Crystal  Symmetry  System  Method  Remark  ΔHf [eV atom⁻¹]
Ge2 Sn1 Te3  #12  -  r²SCAN  doubtful: it includes the strain energy of another functional's geometry  -0.08
GeBiSbTe4  -  sheet  PET-OMAD-S (machine-learned potential)  -  -0.12
Co5 Dy1 Fe5 V2  #44  -  PBE  -  -0.09
Cd1 H4 Pb1  #123  -  MACE-MPA-0 (machine-learned potential)  -  0.42
S1 Se5 Zn6  #146  -  BLYP  doubtful: it includes the strain energy of another functional's geometry  -0.75
V4GaS8  F-43m  -  SCAN  doubtful: it includes the strain energy of another functional's geometry  -1.12
Hf1 N2 Zr1  #12  -  PET-MAD-S 1.6 (machine-learned potential)  -  -1.95
Cd2 Eu1 P1 Sb1  #156  -  PBEsol  -  -0.53
C2 Nb1 Si1  #160  -  PBEsol  -  0.13
O4 Si1 Sn1  #3  -  r²SCAN  -  -2.20
C2 Ge2 Nb3 Sn1  #156  -  optB88-vdW  doubtful: it includes the strain energy of another functional's geometry  0.39
GST-124  -  nanosheet  vdW-DF-cx  -  -0.06